Q: What does RPBE//r2SCAN+rVV10 give for the etch step (*O)3Si(OH) + HCl(g) → (*O)2SiCl(OH) + *OH (HCl breaking the Si-O back bond) on α-cristobalite SiO₂(101) with 4.9 Q3 silanols per nm² (A = 1.63 nm² per surface cell) (remark: r2SCAN+rVV10 missed its lab check on barriers)?
A: The ΔE‡ relative to the adsorbed state is 1.45 eV, the ETS relative to the separated reactants is 1.32 eV, the reverse barrier is -0.10 eV and the overall activation barrier (maximum energy increase from any state to a subsequent one) is 1.55 eV.

Task: estimate the HSE06-D3(BJ)//r2SCAN+rVV10 result for the reaction Hacac → acac* + H* (by O-H scission, opening one of the surface's Si-Si bonds; Hacac = acetylacetone (enol)) on Si(100)-(2×1):H with one H per dimer atom (slab cell with a surface area of 1.18 nm²) (remark: r2SCAN+rVV10 missed its lab check on barriers; the saddle may be that of another motion).
Answer: ΔE‡ (from the adsorbed state) 1.33 eV and apparent activation energy relative to the separated reactants 0.90 eV